- rock-salt HfC (space group Fm-3m), Au substituting for Hf, 1 in 16: HSE density of states within about 0.4 eV of the Fermi level 0.132 states/eV per atom
- TiNb2Al2 (space group P4/mbm): DFT-LDA density of states within about 0.4 eV of the Fermi level 0.795 states/eV per atom
- LaPdNi₄ (space group No. 65), neutral Ni monovacancy (V_Ni) (8-fold site), 36-atom cell: r²SCAN density of states within about 0.4 eV of the Fermi level 0.906 states/eV per atom, spin polarisation near the Fermi level -56.67 %, net spin moment of the cell 9.948 μB, largest spin moment on one atom 0.603 μB
- Mg2Y (space group I41/amd): mBEEF density of states within about 0.4 eV of the Fermi level 0.836 states/eV per atom
- WCo4 (space group I4/m): MS0 density of states within about 0.4 eV of the Fermi level 0.510 states/eV per atom, spin polarisation near the Fermi level -43.61 %, largest spin moment on one atom 1.385 μB
- Ti₂N₂S (space group No. 194), Sb dopant on a S site (Sb_S), 1 in 6: r²SCAN density of states within about 0.4 eV of the Fermi level 0.153 states/eV per atom
- La₂Au₄ZnGa₃ (space group No. 115), Cd dopant on a Ga site (Cd_Ga) (5-fold site), 1 in 12: r²SCAN density of states within about 0.4 eV of the Fermi level 0.525 states/eV per atom
- La₆AsP₂Se₃ (space group No. 12): r²SCAN density of states within about 0.4 eV of the Fermi level 0.387 states/eV per atom
- WRh₃ (space group No. 194), Na dopant on a W site (Na_W), 1 in 6: GGA-PBEsol density of states within about 0.4 eV of the Fermi level 0.724 states/eV per atom
- Ta₆GaSb (space group No. 200), neutral Ta monovacancy (V_Ta), 32-atom cell: GGA-PBEsol density of states within about 0.4 eV of the Fermi level 0.894 states/eV per atom
- LaYRuPd (space group No. 216): r²SCAN density of states within about 0.4 eV of the Fermi level 0.512 states/eV per atom
- tetragonal yttrium disilicide, As dopant on a Si site (As_Si), 1 in 20: MS0 density of states within about 0.4 eV of the Fermi level 0.413 states/eV per atom
- Pd₅SnGe (space group No. 123), Mg dopant on a Sn site (Mg_Sn), 1 in 4: HSE density of states within about 0.4 eV of the Fermi level 0.171 states/eV per atom
- Ti₄VO₈ (space group No. 12), Co dopant on a Ti site (Co_Ti) (site 3 of 3), 1 in 8: r2SCAN+rVV10 density of states within about 0.4 eV of the Fermi level 0.356 states/eV per atom, spin polarisation near the Fermi level -9.39 %, net spin moment of the cell 4.213 μB, largest spin moment on one atom 2.175 μB
- La₃Zn₈In₃ (space group No. 12), Mg dopant on an In site (Mg_In) (8-fold site), 1 in 6: r²SCAN density of states within about 0.4 eV of the Fermi level 0.481 states/eV per atom
- Zr₅Ge₄ (space group No. 193), Sc dopant on a Zr site (Sc_Zr) (8-fold site), 1 in 20: r2SCAN+SOC density of states within about 0.4 eV of the Fermi level 0.532 states/eV per atom